DFT results

At the PBEsol on r²SCAN geometries level, solute In atoms in C1 Zr1 (Fm-3m) (Δμi ≤ 0 and vacancy E_f ≥ 0 as the only bounds on the rich limits, no limits from other compounds) (remark: the same calculation in r2SCAN missed its lab check) shows an activation energy for C-vacancy-mediated diffusion at equilibrium under Zr-rich conditions, referenced to the most stable site of 3.28 eV and an equilibrium activation energy for diffusion by the C vacancy mechanism, relative to its most stable site (C-rich limit) of 5.41 eV.
At the r2SCAN level, dissolved Bi in TiC (Fm-3m) (rich limits set by the pure elements or spontaneous vacancies, ignoring other compounds) (remark: this method missed its lab check) shows an activation energy for C-vacancy-mediated diffusion at equilibrium under Ti-rich conditions, referenced to the most stable site of 3.02 eV and an equilibrium activation energy for diffusion by the C vacancy mechanism, relative to its most stable site (C-rich limit) of 4.52 eV.